Computed values

| Crystal | Space group | Theory | Wire-grid polarisation extinction ratio for 248 nm light [dB] | TM transmittance of the wire-grid polarizer at 248 nm [%] |
|---|---|---|---|---|
| AlTiN2 | R-3m | Meep, on r2SCAN | 16.1 | 57 |